[GGA-PBEsol] Mg₂ZrAu (No. 139): formation energy from the elements = -0.31 eV atom⁻¹
[LDA] Sc2PdNi3Al2 (P3m1) (remark: doubtful: the average over energy may be far from the value at the Fermi level itself, and can even change the other way): density of states within about 0.2 eV of the Fermi energy = 0.712 states/eV per atom